First-principles data

## amorphous Si3N4 with 4.3 NH2 and 4.3 NH per nm², etch step (*N)2(*NH)SiF + HF(g) → (*N)(*NH)SiF2 + *NH (HF breaking the Si-N back bond (to *N), with a neighbouring group of the surface as the proton's relay), at the Si that starts bonded to F at 1.61, N at 1.70, N at 1.78 and N at 1.82 Å, whose 1.82 Å bond breaks, 1.16 nm² cell
HSE06-D3(BJ)//r2SCAN+rVV10 results
remark: r2SCAN+rVV10 missed its lab check on barriers; its edge-sharing tetrahedra may be unusually reactive; one patch of a glass that a learned potential made; one site of one small amorphous model; the surface is metastable, as it has a lower form
activation energy, E_a, relative to an intermediate: 1.07 eV
ΔE_TS vs. isolated reactants: 0.38 eV
E_a,rev: 2.45 eV

## baddeleyite-type HfO2, Lu_Hf–W_Hf complex, charge +1
r2SCAN results
remark: such values missed their lab check, which had only other elements
initial-state Hf 4f core-level binding energy shift relative to the pristine crystal for an atom 3.3 Å from the defect center: 0.39 eV
initial-state Hf 4f core-level binding energy shift relative to the pristine crystal for an atom 4.4 Å from the defect center: 0.11 eV
initial-state Hf 4f core-level binding energy shift relative to the pristine crystal for an atom 4.5 Å from the defect center: 0.03 eV

## amorphous In-Ga-Zn oxide (In:Ga:Zn = 1:4:1), O atom (bonded to 1 In, 1 Ga and 1 Zn; 3.71 Å from the defect) at an O vacancy holding one H (charge -1; as H on metal; the missing O was bonded to 1 In, 1 Ga and 1 Zn; nearest metals Ga at 1.7 Å, In at 2.0 Å, Zn at 2.2 Å, Ga at 3.2 Å and Ga at 3.7 Å)
r2SCAN results
remark: such values missed their lab check; a learned potential made the glass; metals trap two of the electrons, and in HSE06 such forms are almost never as stable as charge +1
¹⁷O C_Q: 4.53 MHz
EFG tensor asymmetry: 0.29

## gas-phase protolysis Ti(NH2)2CpCl + NH3 → Ti(NH2)3Cp + HCl
r2SCAN-D4//ωB97X-D3(BJ) results
remark: the same calculation in ωB97M-V missed its lab check on transition metals' reaction enthalpies
ΔH_r(T = 298 K): 101.7 kJ/mol

## amorphous In-Zn oxide (In:Zn = 1:2), O atom (bonded to 2 In and 2 Zn; 2.41 Å from the defect) at interstitial H (charge -1; as H on metal; nearest metals Zn at 1.8 Å, In at 1.9 Å, In at 2.3 Å, Zn at 2.8 Å and Zn at 3.2 Å)
LAK on r2SCAN geometries results
remark: such values missed their lab check; a learned potential made the glass; usually not the lowest form at this charge; includes a lasting rearrangement of the glass
¹⁷O C_Q: 2.69 MHz

## surface reaction MoO(NH3)Cl4(ads) → MoO(HCl)(NH2)Cl3(ads) on Mo/N-terminated β-Mo2N(001)
rev-vdW-DF2 results
remark: this method puts whole depositions too far uphill
ΔE_rxn (species adsorbed separately): 1.52 eV

## WN (Pm-3m), Hf migration by the interstitial mechanism
optB86b-vdW on r2SCAN geometries results
remark: not checked against measurements; a lower path may be missing
barrier to long-range 3D migration: 6.17 eV
dissolution energy of Hf at the rate-limiting saddle point (reference: bulk hafnium): 4.65 eV

## cubic Y2O3, Cu_Y defect, charge +2, spin 1, on the Y site with 6 O at a mean 2.28 Å, about C1 symmetry, nucleus: O with 1 Cu at 1.90 Å and 3 Y at 2.30 to 2.51 Å, 2.94 Å from the atom with the most spin
HSE06 results
remark: a lower, rearranged state exists
p contribution to the site's PAW-sphere spin magnetisation: 0.031 electrons

## Hf at the Mo/TiN coincidence phase boundary, (110) plane of Mo against the Ti-terminated (111) plane of TiN, one solute atom per 0.98 nm², matched at 14:13 surface cells, rotated by 0.8°, TiN strained by 0.2% and -2.7%
r2SCAN results
remark: not checked against measurements; an idealized interface, with no sites tried inside the TiN
segregation energy at the most stable site, relative to a substitutional site in bulk Mo (negative = favorable segregation): 0.16 eV

## reaction TaCp(CO)2* → TaCp(CO)* + CO* on N-terminated ε-TaN(10-11)
harmonic transition-state theory on optB88-vdW//rev-vdW-DF2 results
remark: the same calculation in rev-vdW-DF2 missed its lab check on barriers
log10 k_b (s⁻¹ per site, unit coverages) at 300 °C: 8.5

## non-crystalline Ga-Zn oxide of metal composition Ga:Zn = 1:1, O atom (bonded to 3 Ga and 1 Zn; 3.79 Å from the defect) at interstitial H (charge +1; as a hydroxyl; nearest metals Ga at 2.3 Å, Zn at 2.4 Å, Zn at 2.5 Å, Ga at 2.7 Å and Ga at 2.8 Å)
r2SCAN results
remark: such values missed their lab check; a learned potential made the glass
¹⁷O C_Q: 2.82 MHz
EFG tensor asymmetry: 0.41

## (111) surface of germanium with one H atop every top-layer Ge atom, etch step (*Ge)SiHCl2 + H(g) → *Ge• + SiH2Cl2(g) (H• breaking the last Si-Ge back bond, from the Si side), 1.25 nm² cell
rev-vdW-DF2//r2SCAN+rVV10 results
remark: not checked against measurements
ΔE_ads before reaction (negative if bound): -0.03 eV
reaction energy from the separated reactants to the separated products, at the best site found: -1.25 eV